Calculated properties

According to WC, ordered Hf0.75Zr0.25O2 (I-42m, no. 121) has a mixing enthalpy with respect to P42/nmc HfO2 and P42/nmc ZrO2 of 0.185 meV atom⁻¹.